r2SCAN+rVV10 gives an F atom (bonded to Si, and to Hf of the surface) of intact adsorbed SiF4 on amorphous HfO2 with a surface OH density of 6.7 nm⁻² (surface coverage 0.84 nm⁻²) (remark: one small patch, and a learned potential made the glass) a F–Si bond length of 1.80 Å, an adsorbate–surface F–Hf bond length of 2.17 Å and a z − z(top heavy atom of the adsorbate-free surface) of -0.9 Å.
RPBE//r2SCAN+rVV10 gives the removal of one surface atom as Ru(g) on initially bare RuAl(110), after adsorbing 1.0 S per nm² (1.00 nm² cell) (remark: not checked against measurements; an upper bound; r2SCAN+rVV10's magnetism here may be an artefact) a removal energy at the easiest site found, with any ligands taken from the surface of 6.98 eV.
HSE06-D3//r2SCAN+rVV10 predicts that atomic H adsorbed on bare monoclinic ZrO2(001) (coverage 0.93 per nm²) (remark: not checked against measurements; the surface is metastable, as it has a lower form) has an adsorption energy, negative when adsorption is favourable of -1.73 eV and an adsorption energy with respect to 1/2 H2(g) of 0.53 eV.
r2SCAN+rVV10 predicts that bare TaN(100) in the cubic structure following chlorine adsorption, 20.8 × 10¹⁴ cm⁻² Cl added (0.77 nm² surface cell) (remark: a rebuilt layer, which a real surface needn't reach; r2SCAN+rVV10's magnetism here may be an artefact; the slab may be too thin; the starting surface has a lower form) has a q_Ta from Bader analysis before modification, averaged over surface Ta that will bond to 1 added Cl of 1.94 e, a mean atoms-in-molecules (AIM) Bader charge after the modification for surface Ta having 1 added Cl in its coordination shell of 2.11 e, a mean d(Ta–N) of intact back bonds, pre-modification, surface Ta receiving 1 added Cl of 2.191 Å and an average length of the unbroken Ta–N back bonds after surface modification, for surface Ta atoms with 1 added Cl attached of 2.189 Å.
HSE06 predicts that interstitial Ni in rutile TiO2 in P42/mnm (with the pure elements as reservoirs) (remark: a lower state may be missing; a hybrid suits this metal reservoir poorly; not checked against measurements) has a defect formation enthalpy with the Fermi energy at midgap of -1.46 eV, a defect charge state q (E_F at midgap) of 2 e, a formation energy at the VBM for charge state +4 of -7.14 eV, a formation energy at the VBM for charge state +3 of -6.32 eV, a formation energy at the VBM for charge state +2 of -4.87 eV and a formation energy at the VBM for charge state 0 of 1.89 eV.
ωB97M-V/C-PCM//B3LYP-D4 gives Si–Ge bond cleavage in SiH2(OH)-Ge(GeH3)3 (a cluster model of SiGe) by OH⁻ in aqueous solution (associative attack at 1 molar etchant, with 3 more water molecules included explicitly) (remark: this method missed its lab check; the change with temperature is unreliable; ωB97M-V's barriers for Ge and SiGe are far above those from measured etch rates) a log10 of the Eyring rate constant per bond (s⁻¹) at 80 °C and 1 M etchant of 5.0.
ωB97M-V//r2SCAN+rVV10 predicts that MoF6 on non-crystalline Al2O3 with 7.2 F per nm² (coverage 0.90 per nm², reacted: MoOF6 (with O from the surface, on Al)) (remark: not checked against measurements; one small patch, and a learned potential made the glass; the surface is metastable, as it has a lower form; other products may be lower) has a reaction energy for chemisorption from the gas, with reaction at the surface (negative = exothermic) of -2.77 eV.
ωB97M-V//ωB97X-D3(BJ) predicts that the gas-phase dissociative electron attachment e⁻ + ZrCpMe2 → ZrMe2 + Cp⁻ (remark: not checked against measurements; a ground state's spin is unsure) has a thermochemical threshold at 0 K of 2.84 eV.
CCSD(T)//ωB97X-D3(BJ) predicts that the gas-phase dissociative ionization e⁻ + SiCl3(O2CH) → SiCl2(O2CH)⁺ + Cl + 2 e⁻ (remark: not checked against measurements) has a thermochemical threshold at 0 K of 11.43 eV.
r2SCAN+rVV10 gives monoclinic P21/c HfO2 with 3.12% cation-site Co doping and 1.56% of O sites vacant for charge compensation (zero external stress, random alloy modelled by one Hf31CoO63 SQS) an ECN of Co of 5.7, an average first-shell bond length of Co of 2.118 Å, an ECN of Hf of 6.7, an average first-shell bond length of Hf of 2.122 Å, an ECN of O of 3.4 and an average first-shell bond length of O of 2.123 Å.
r2SCAN molecular dynamics gives the recoil ejection of H from the surface of structurally rearranged model of a-Si3N4 with F and NH species (T = 0 K, cell area A = 1.16 nm², E_recoil = 5.804 eV, outward and ⊥ surface, outermost H bound to 1 surface N, single trajectory) (remark: a learned potential made the glass) a hydrogen height increase Δh at 1.71 fs of 0.53 Å, a hydrogen height increase Δh at 4 fs of 1.03 Å, a hydrogen height increase Δh at 9.06 fs of 1.55 Å, a hydrogen height increase Δh at 15.49 fs of 2.01 Å and a hydrogen height increase Δh at 22.61 fs of 2.54 Å.
r2SCAN on HSE06 geometries predicts that a H(i) center in Si (charge 0, spin 1/2, about D3d symmetry, nucleus: Si with 1 H at 1.62 Å and 3 Si at 2.32 Å, with the most spin, mean of 2 alike) (remark: this charge is never the stable one; probably depends on the cell's size) has a Voronoi spin population of the atom of 0.157 electrons.